rVV10 predicts that triclinic As<sub>4</sub>Te<sub>3</sub>SeCl<sub>4</sub> (space group #1) has a hole mass (harmonic mean over directions) of 0.466 m_e, a shear modulus (Hill average) of 13.20 GPa, a Young's modulus (Hill average) of 34.28 GPa, a highest zone-centre vibration of the computed cell of 230.7 cm⁻¹ and a Poisson's ratio (Hill average) of 0.299.

PBEsol+D3 gives monoclinic Rb<sub>3</sub>Bi<sub>3</sub>Te<sub>2</sub>SSe<sub>3</sub> (space group #8) (remark: doubtful) a hole mass (harmonic mean over directions) of 0.804 m_e.

GGA-PBEsol gives orthorhombic HgZn<sub>3</sub>SeS<sub>3</sub> (space group #25) a hole mass (harmonic mean over directions) of 0.247 m_e, a shear modulus (Hill average) of 27.42 GPa, a Young's modulus (Hill average) of 72.79 GPa, a highest zone-centre vibration of the computed cell of 321.4 cm⁻¹, a Poisson's ratio (Hill average) of 0.327 and a longitudinal speed of sound in a polycrystal of 4.385 km/s.

r2SCAN+D3(BJ) gives monoclinic Bi<sub>4</sub>SeS<sub>3</sub>Te<sub>2</sub> (space group #6) a hole mass (harmonic mean over directions) of 0.853 m_e, a highest zone-centre vibration of the computed cell of 235.2 cm⁻¹ and an energy of mixing from Bi2Se2Te and Bi2S2Te in the R-3m structure of 0.505 meV/atom.

mBJ predicts that Na2CuTaS4 (space group I-42m) has a hole mass (harmonic mean over directions) of 2.643 m_e.

MS1 gives rhombohedral NaBe<sub>4</sub>P<sub>3</sub> (space group #166) a hole mass (harmonic mean over directions) of 0.456 m_e.

DFT-LDA gives GaTaO4 (space group Cmmm) a hole mass (harmonic mean over directions) of 1.615 m_e.

GGA-PBEsol predicts that triclinic RbTaSICl<sub>3</sub> (space group #1) (remark: doubtful) has a hole mass (harmonic mean over directions) of 3.348 m_e.